Computed values

1. AlGa$_2$Rh$_3$Th$_3$ in Amm2, #38: r2SCAN volumetric mass density 10.61 g/cm³, mean distance to the closest neighbouring atom 2.783 angstrom, unit-cell parameter a 4.121 angstrom, cell parameter along the b axis 12.45 angstrom, lattice parameter c 7.147 angstrom, average distance from Al to its 6 nearest neighbors 2.746 angstrom